Calculated properties

When a shorted FeCAP made of (001)-oriented Pca21 Hf0.5Zr0.5O2 and (111)-oriented, tantalum-terminated TaN electrodes (8 cation planes thick, ordered alloy, rock-salt TaN strained to fit the film, abrupt single-domain model, polarization counted from cubic fluorite, with 1 O removed for each outermost cation at its top interface, polarized away from the top interface, at the interface that the polarization points toward) is calculated with r2SCAN+rVV10 (remark: not checked against measurements), the areal number density of film Hf to electrode Ta contacts is 15.1 per nm², the minimum Hf(film)–Ta(electrode) interatomic distance d_min is 2.93 Å and the average length of interfacial contacts between Hf atoms of the film and Ta atoms of the electrode is 3.37 Å.